DFT results

- lone Pt adatom on stepped Ru(0001) at the B step (triangular microfacet): r2SCAN+rVV10 (remark: this method missed its lab check on barriers; the slab's magnetism may be an artefact) hopping barrier along the step's foot 0.702 eV